First-principles data

## O vacancy with added 2 F near the interface of amorphous SiO₂ on amorphous InGaZnO₄ (model 2), 1.3 Å deep in a-InGaZnO₄, measured from interface 2
r2SCAN results
remark: one site in one model; a lower structure may be missing; not checked against measurements
E_reaction (passivation, F₂ reservoir) at EF = E_midgap of amorphous InGaZnO₄, negative for exothermic: -6.31 eV
passivation energy by reaction with 2 HF molecules and release of H₂, negative if exothermic, Fermi level at midgap of amorphous InGaZnO₄: -0.68 eV